a-Zn2SiO4, reaction Zn-O + CH3OH → Zn-OCH3 + H-O of one molecule with one Zn-O bond, zinc–oxygen bond of 2.11 Å taken as representative, attacked zinc with 4 O neighbours, leaving oxygen bonded to 1 Si and 3 Zn at 83°, 85° and 125° to the bond, in the product by r2SCAN+rVV10 (remark: a learned potential made the glass; other bonds change too) → internuclear distance r between the attacked zinc and the leaving oxygen 2.63 Å, distance between the attacked Zn and the O of the molecule 1.97 Å, distance between the O of the molecule and the transferred H 3.18 Å, distance of the transferred hydrogen atom from the leaving oxygen atom 1.00 Å